- Al2Pt3PdLa2 (space group P3m1): r2SCAN formation enthalpy -1.13 eV atom⁻¹
- WIn2O6 (space group P2/c): r2SCAN shifted to the HSE06 gap refractive index extrapolated to infinite wavelength 2.15, high-frequency dielectric constant ε_∞ 4.60, index of refraction at 589 nm 2.21, birefringence Δn at long wavelengths 0.093, double refraction for 589 nm light 0.109, Abbe value 24
- LiGaI3 (space group P21/m): r2SCAN+rVV10 energy separation between the two highest valence bands 0.00 eV
- C16H12N6Pd (space group P2_1/c): r2SCAN+rVV10 number of electrons in occupied 4d states per Pd atom 8.7, centroid of the occupied Pd 4d PDOS (E_VBM = 0) -1.85 eV, number of electrons in occupied 2p states per C atom 2.8, centroid of the occupied C 2p PDOS (E_VBM = 0) -5.26 eV, number of electrons in occupied 2p states per N atom 3.4, centroid of the occupied N 2p PDOS (E_VBM = 0) -4.59 eV
- MnY2F8 (space group C2/m): r2SCAN+U maximum integrated spin magnetization within an atomic sphere 4.38 Bohr magnetons
- U3NiO10 (space group P-1): r2SCAN+U single-crystal elastic constant C11 130 GPa, single-crystal elastic constant C12 84.6 GPa, single-crystal elastic constant C13 74.4 GPa, single-crystal elastic constant C22 189 GPa, single-crystal elastic constant C23 95.4 GPa, single-crystal elastic constant C33 189 GPa
- CuBa2F6 (space group C2/m): r2SCAN+U net magnetic moment μ 0.00 μB/atom
- YTe2Se (space group Cmcm): r2SCAN+rVV10 shortest Y–Se bond length 2.87 Å, nearest-neighbour Te–Te distance 2.99 Å
- Sn2CaBa2Sb4 (space group C2/m): r2SCAN+rVV10 ρλ figure of merit along the worst transport axis 102 ×10⁻¹⁶ Ω m²
- USr2Cs3O6 (space group C2/m): r2SCAN+U avg. Bader charge (Cs) 0.79 e, avg. Bader charge (Sr) 1.58 e, avg. Bader charge (U) 2.72 e, avg. Bader charge (O) -1.38 e
- AuBaSbSe3 (space group P2_1/m): HSE06 calculated smallest valence-to-conduction band separation at the same k-point 1.06 eV, bandgap calculated with spin–orbit coupling (SOC) 0.85 eV, calculated minimum direct band gap with spin-orbit coupling 0.95 eV
- Zn8AgMg3 (space group R3m): r2SCAN Ag 4d partial density of states at the Fermi level per eV per Ag atom 0.038, Zn 3d partial density of states at the Fermi level per eV per Zn atom 0.006